Calculated properties

Compound  Functional  Remark  Result
H interstitial in amorphous Sn-Zn-O (Sn:Zn = 1:2)  HSE06  a learned potential made the glass; not checked against measurements; the RPA puts such levels lower in energy; some of its traps are shallow in r2SCAN, and may ionise in a larger cell  spread (σ) between samples of the ε(+1/-1) level, each charge at its own most stable site 0.20 eV
amorphous indium tin zinc oxide (In:Sn:Zn = 3:1:2 in atomic ratio) with interstitial hydrogen  HSE06  a learned potential made the glass; not checked against measurements; the RPA puts such levels lower in energy  σ[ε(+1/-1)] across samples (lowest-energy site for each q, only the hydride for q = -1) 0.08 eV